Crystal, Symmetry, System, Functional, Remark, Result
SnBa2Sb2, "C2/m, No. 12", -, HSE06, -, DOS within ~0.4 eV of EF 0.304 states/eV per atom
Ni2IrGe, "P4/mmm, No. 123", "neutral H in an interstitial position, 32-atom cell", PBEsol, -, DOS within ~0.4 eV of EF 0.803 states/eV per atom
AlBa3O, "Pm-3m, No. 221", -, HSE06, -, DOS within ~0.4 eV of EF 0.720 states/eV per atom; polycrystalline shear modulus in the Voigt-Reuss-Hill approximation 14.81 GPa; E_Hill 38.79 GPa; single-crystal elastic constant C11 48.53 GPa; single-crystal elastic constant C12 26.65 GPa; single-crystal elastic constant C44 18.15 GPa
CoMn2Ba3O9, "R3m, No. 160", "neutral Ba vacancy (site 2 of 3), 30-atom cell", MS-B86bl, -, DOS within ~0.4 eV of EF 0.355 states/eV per atom; spin polarisation near the Fermi level -55.16 %; net spin magnetization integrated over the cell 4.001 μ_B; largest local spin magnetic moment μ_spin 2.612 μ_B
NbTiPb2O6, "Fm-3m, No. 225", -, rVV10, -, DOS within ~0.4 eV of EF 0.282 states/eV per atom
CV2, P-3m1, -, r²SCAN+SOC, -, DOS within ~0.4 eV of EF 0.531 states/eV per atom
Al9YCa2, "R-3m, No. 166", -, HISS, doubtful, DOS within ~0.4 eV of EF 0.319 states/eV per atom
Ru3Rh2Co7, P3m1, -, r²SCAN, -, DOS within ~0.4 eV of EF 0.953 states/eV per atom; spin polarisation near the Fermi level -29.01 %; largest local spin magnetic moment μ_spin 2.052 μ_B
CuGaSn3O8, Cm, "neutral Sn vacancy (site 2 of 2), 26-atom cell", PBEsol, -, DOS within ~0.4 eV of EF 0.380 states/eV per atom
Mo5Nb2Ta, "I4/mmm, No. 139", "neutral Mo-on-Nb antisite, 32-atom cell", PBEsol, -, DOS within ~0.4 eV of EF 0.549 states/eV per atom
TiVB2, Pm, -, MS-PBEl, -, DOS within ~0.4 eV of EF 0.431 states/eV per atom
In3N2P, Cmc21, "Mg substituting for In (site 3 of 3), 1 in 12", LDA, -, DOS within ~0.4 eV of EF 0.107 states/eV per atom